DFT results

HSE06 ΔSCF on r2SCAN+rVV10 geometries gives a surface Hf atom (bonded to 6 O and H; 1.2 Å below the adsorbate-free surface's top heavy atom) beside intact adsorbed trisilylamine on bare monoclinic HfO2(001) (coverage 0.95 per nm²) (remark: its lab check passed, but had no case like this; the surface is metastable, as it has a lower form; at best metastable, as a reacted form is lower; a bond of the surface opens; less sure for a transition metal in a compound) a Hf 4f7/2 binding energy shift relative to the substrate peak of 0.06 eV.